First-principles data

[r2SCAN+rVV10] otherwise clean Ge(001)-(2×1) surface, reaction F* + H* → HF(g) (recombinative desorption) at the two atoms of one dimer (Ge-F and Ge-H), lateral cell area of 2.56 nm²: TS distance between the F and H atoms that become bonded = 1.23 Å, TS bond length of the Ge–H bond that is cleaved = 1.80 Å, TS bond length of the Ge–F bond that is cleaved = 2.02 Å, lower bound on the imaginary vibrational wavenumber of the transition state = 1084 1/cm
[r2SCAN+rVV10] fluorinated monoclinic ZrO2(-111), with 18.0 F per nm², etch step HF(g) → F (on 1 Zr) + H (on 1 O), with the surface's Zr-F and Zr-F formed, and O-Zr and Zr-F parted (HF splitting its H-F bond, starting over Zr and O), 1.33 nm² cell (remark: the saddle covers only a later part of the step; the surface is metastable, as it has a lower form): scissile F–H bond length in the transition structure = 1.20 Å, ν_imag(TS) (lower bound) = 618 1/cm
[r2SCAN+rVV10] fluorinated wz-ZnO(10-10), 11.9 F/nm², etch step HF(g) → F (on 3 Zn) + H (on 1 O), with the surface's O-Zn parted (HF splitting its H-F bond, starting over Zn and O), 1.34 nm² slab model (remark: the saddle covers only a later part of the step; the surface is metastable, as it has a lower form): scissile F–H bond length in the transition structure = 1.39 Å
[r2SCAN+rVV10] otherwise clean Si(001)-(2×1) surface, reaction F* + H* → HF(g) (recombinative desorption) at facing atoms of two dimer rows (Ge-F and Ge-H), lateral cell area of 2.36 nm²: TS distance between the F and H atoms that become bonded = 1.31 Å, TS bond length of the Ge–H bond that is cleaved = 1.79 Å, TS bond length of the Ge–F bond that is cleaved = 2.08 Å, lower bound on the imaginary vibrational wavenumber of the transition state = 1151 1/cm